Computed values

vdW-DF3-opt1 gives a neutral arsenic-site vacancy (next to 2 B) in monoclinic In2B2PAs3 [Cm, #8] (32-site supercell) a calculated E_gap (HOMO-LUMO) of 0.000 eV. hybrid DFT (HSE06) gives a selenium substitutional on sulfur in tetragonal AgPd3S4 [P4_2/m, #84] (site fraction 1/16) a calculated E_gap (HOMO-LUMO) of 0.000 eV.